{"compound": "amorphous gallium-zinc oxide (1:5 Ga:Zn)", "system": "Zn atom (bonded to 4 O; 3.23 Å from the defect) at an O vacancy holding one H (charge -1; as H on metal; the missing O was bonded to 1 Ga and 2 Zn; nearest metals Ga at 1.5 Å, Zn at 1.5 Å, Zn at 1.9 Å, Zn at 3.1 Å and Zn at 3.2 Å)", "method": "HSE06 on r²SCAN geometries", "remark": "such values missed their lab check; a learned potential made the glass; it may ionize in a larger cell; metals trap two of the electrons, and in HSE06 such forms are almost never as stable as charge +1; the sign means little, as η is near 1", "nuclear quadrupole coupling constant C_Q of ⁶⁷Zn [MHz]": -24.8}